Computed values

Formula; Symmetry; Theory; Direct absorption onset at α = 1 μm⁻¹ [eV]; Computed onset–gap separation (E_onset − E_gap) [eV]; Direct absorption onset at α = 10 μm⁻¹ [eV]; Absorption coefficient at 589 nm from direct transitions [per μm]; Ideal solar conversion efficiency of a 0.5 micron thick PV cell without phonon-assisted absorption [%]
CoVO3; P-1; r2SCAN+U shifted to the HSE06 gap; 2.77; 0.03; 3.69; 0.00; 7.2
C7H10NO6P; P-1; r2SCAN+rVV10 shifted to the HSE06 gap; 4.74; 0.06; 4.80; 0.00; 0.0
monoclinic Cr2TiO5; C2/c; r2SCAN+U shifted to the HSE06 gap; 3.38; 0.17; 3.54; 0.00; 1.9
orthorhombic Cs3Br2Cl; Immm; r2SCAN+rVV10 shifted to the HSE06 gap; 5.70; 0.07; 6.21; 0.00; 0.0
monoclinic SrFeO2Cl; C2/m; r2SCAN+U shifted to the HSE06 gap; 3.66; 0.00; 3.89; 0.00; 0.6
monoclinic Al2Se3; Cc; r2SCAN shifted to the HSE06 gap; 3.19; 0.29; 4.16; 0.00; 3.7
Cs3LaY2S6; C2/m; r2SCAN+rVV10 shifted to the HSE06 gap; 3.57; 0.41; 3.76; 0.00; 1.0
C10H8N12O2Zn2; C2/c; r2SCAN+rVV10 shifted to the HSE06 gap; 3.83; 0.13; 3.91; 0.00; 0.3
tetragonal Ba2CuUO6; I4/mmm; r2SCAN shifted to the HSE06 gap; 3.25; 0.10; 4.15; 0.00; 1.9
orthorhombic LiFePO4; Pnma; r2SCAN+U shifted to the HSE06 gap; 4.88; 0.78; 5.91; 0.00; 0.0
tetragonal Tl3PbCl5; P41; r2SCAN+rVV10 shifted to the HSE06 gap; 4.04; 0.11; 4.23; 0.00; 0.0
triclinic Fr3CuF6; P-1; r2SCAN shifted to the HSE06 gap; 4.13; 0.00; 4.13; 0.00; 0.0